Computed values

In$_3$GaAl$_2$P$_6$ (indium gallium aluminum phosphide) (Pm, monoclinic); r²SCAN; lattice constant a 5.681 Å; lattice constant b 4.010 Å; lattice constant c 12.05 Å
SnCdSeTe (R3m, rhombohedral), freestanding sheet, 3 layers; r²SCAN+D3(BJ); cleavage energy 0.33 J/m²
Ga$_3$Al$_2$Sb$_5$ (gallium aluminum antimonide) (C2, monoclinic), (100) face, 14.5 Å film; GGA-PBEsol; ionization potential 4.81 eV
TaMoCN (P3m1), B substituting for C (site 2 of 2), 25% B; r²SCAN; density of states within about 0.4 eV of the Fermi level 0.417 states/eV per atom
Ru$_2$GeSn (110) surface (P4/mmm, tetragonal), 8.7 Å film; HSE06; density of states within about 0.2 eV of the Fermi level 0.375 states/eV per atom
Nb2AlC MAX phase (P63/mmc), Sn substituting for Al, 1 in 8; r²SCAN; substitution energy 0.41 eV
AlIn$_6$P$_2$As$_5$ (Cm, monoclinic), neutral Al on the P site (next to 4 In), 42-atom cell; HSE06 (remark: doubtful: the cell isn't fully relaxed); calculated gap between filled and empty levels 0.000 eV; net spin moment of the cell 1 μB; largest spin moment on one atom 0.153 μB
Ag$_2$BaSiSe$_2$Te$_2$ (Fmm2, orthorhombic); MACE-MPA-0 (machine-learned potential) (remark: without LO-TO splitting); highest zone-center phonon frequency 367 cm⁻¹
Cd$_5$S$_4$Se (100) surface (I$\bar{4}$, tetragonal), 18.6 Å film; LDA; electron affinity 5.27 eV
MgCuP (magnesium copper phosphide) (P$\bar{6}$2m, hexagonal); r²SCAN+rVV10; volume 14.5 Å³ per atom
Rh-In compound Rh$_2$In$_3$ (P$\bar{3}$m1, trigonal), (0001) face, 10.9 Å film; r²SCAN+SOC; surface energy 1.03 J/m²
Sc-Au-Ga compound Sc$_3$AuGa$_2$ (P4/mmm, tetragonal); SOGGA; lowest optical phonon at the zone centre (negative if imaginary) 74.54 cm⁻¹
Sr$_2$GeAsSb (P$\bar{1}$, triclinic); HSE06; density of states within about 0.4 eV of the Fermi level 0.081 states/eV per atom
erbium orthovanadate (ErVO$_4$) (I4$_1$/a, tetragonal), (001) face, 5.5 Å film; HISS; calculated band gap 5.49 eV
Zr4RhGe (I422), (100) surface, 13.1 Å film; r²SCAN; surface energy 2.06 J/m²
RhCo5Ni (R3m); N12; density of states within about 0.2 eV of the Fermi level 1.307 states/eV per atom; spin polarisation near the Fermi level -49.97 %; largest spin moment on one atom 1.654 μB
La-Ir compound LaIr (P6$_3$/mmc, hexagonal), (10$\bar{1}$0) face, 7.7 Å film; TM; work function 2.15 eV
Ba2LaTaO6 (R-3), Y substituting for Ba, 12.5% Y; r²SCAN; lattice constant a 6.136 Å; lattice constant c 14.69 Å; mean distance from the doped site to its 3 nearest neighbours 2.365 Å; change in volume per atom -1.409 %
VPdNi6 (P4/mmm), neutral Ni-on-Pd antisite, 32-atom cell, from the pure elements; GGA-PBEsol; formation energy -0.02 eV
LiSnS$_2$ (lithium tin sulfide) (R$\bar{3}$m, rhombohedral), (10$\bar{1}$0) face, 4.3 Å film; HSE06 (remark: doubtful: a label or description may not fit the structure that was computed); calculated band gap 1.68 eV
Ba-Sr-Ir-Ga compound BaSrIrGa (R3m, rhombohedral), (11$\bar{2}$0) face, 6.5 Å film; HSE06; density of states within about 0.2 eV of the Fermi level 0.648 states/eV per atom
platinum disulfide (PtS$_2$) (R$\bar{3}$m, rhombohedral), freestanding sheet, 2 layers; rev-vdW-DF2; cleavage energy 0.40 J/m²
ZrMoSeTe3 (P3m1), neutral Zr-on-Mo antisite, 24-atom cell; HSE06; density of states within about 0.4 eV of the Fermi level 0.380 states/eV per atom
ZnCd$_4$S$_4$Te (100) surface (Imm2, orthorhombic), 8.3 Å film; HSE03; calculated smallest direct gap 1.609 eV
iron chromium sulfide (FeCr$_2$S$_4$) (C2/m, monoclinic), (001) face, 5.1 Å film; GGA-PBEsol (remark: doubtful: the result may have an error that comes from the set-up or the analysis); work function 5.31 eV
PbSnS$_2$ (lead tin sulfide) (P$\bar{3}$m1, trigonal), (10$\bar{1}$0) face, 4.7 Å film; GGA-PBEsol; ionization potential 4.83 eV
Nb-Co-Ni compound NbCo$_4$Ni (F$\bar{4}$3m, cubic); vdW-DF-C09; density of states within about 0.4 eV of the Fermi level 1.518 states/eV per atom; spin polarisation near the Fermi level -54.55 %; largest spin moment on one atom 1.001 μB
chromium thiophosphate (CrPS$_4$) (C2/m, monoclinic); HSE06; net magnetic moment 0.50 μB per atom
D88 Zr$_5$Si$_3$, Pb-on-Si substitution, 8.33% Pb; GGA-PBEsol; density of states within about 0.4 eV of the Fermi level 0.541 states/eV per atom
InAlS$_3$ (indium aluminum sulfide) (P6$_3$/mmc, hexagonal), neutral native In interstitial, 30-atom cell, from the pure elements; LDA (remark: doubtful: it includes the strain energy of another functional's geometry); formation energy 1.53 eV
IrAuSn4, (101) film, about 11 Å thick ({111} on the underlying cubic axes), with Pb for the outermost Sn; HSE06; work function 3.80 eV
TaVSi (tantalum vanadium silicide) (P$\bar{6}$2m, hexagonal), neutral vanadium on the Si site (9-fold site), 27-atom cell, from the pure elements; r²SCAN (remark: doubtful); formation energy 3.08 eV